Computed values

gamma-Nb4N3 (space group I4/mmm) by DFT-PBEsol → density 8.41 g/cm³, energy above competing phases 48 meV/atom, states at Fermi level 0.40 per eV per atom; vs experiment: NbN0.75 (alloy, γ, I4/mmm): density 8.32 g/cm³ (pycnometric)
β-Ca2SiO4 by DFT-HSE06 → computed band gap 6.65 eV
tetragonal PrNiB4 (space group I4/mmm) by DFT-r2SCAN → volume 10.7 Å³/atom
rhombohedral HgInAsSe (space group R3m) by DFT-r2SCAN → volume 29.0 Å³/atom
rhombohedral KLuO2 (space group R-3m) by DFT-r2SCAN → volume 15.2 Å³/atom
Sn3Te4 (space group R-3m), scheme: MBD-FI, parts: layers by HSE06+TS (on r2SCAN+rVV10's structures) → exfoliation energy in HSE06+TS 21.1 meV/Å²
orthorhombic Ba2Ta2O7 (space group Cmcm) by DFT-r2SCAN → electronic permittivity by r2SCAN 4.32
pyrite CuS2 by DFT-r2SCAN → density 4.38 g/cm³, energy above competing phases 11 meV/atom, cohesive energy 3.44 eV/atom, states at Fermi level 0.48 per eV per atom; vs experiment: density 4.24 g/cm³ (pyrite type)